Calculations on the reaction N-TaCl4* + H → N-TaCl3* + HCl (ligand's removal by a hydrogen atom; following N-H* + TaCl5 → N-TaCl4* + HCl; the grafted Ta is bonded to one N of the surface) on θ-phase TaN(0001) with one monolayer of NH occupying the lattice sites of the next N layer (lateral cell area of 0.89 nm²) with r²SCAN+rVV10 yield a Bader atomic charge Q(Ta) of the reacting atom in the transition-state structure of 2.45 e, a Bader atomic charge Q(Cl) of the reacting atom in the transition-state structure of -0.49 e and a Bader atomic charge Q(H) of the reacting atom in the transition-state structure of 0.03 e.